Within PET-OMat-S (machine-learned potential), PtNiGe2 [Pmc2_1, orthorhombic] is found to have a formation enthalpy of -0.38 eV atom⁻¹.
In2AlAs2Sb [Imm2] was studied in LDA (remark: doubtful: it includes the strain energy of another functional's geometry), where its formation enthalpy equals -0.20 eV atom⁻¹.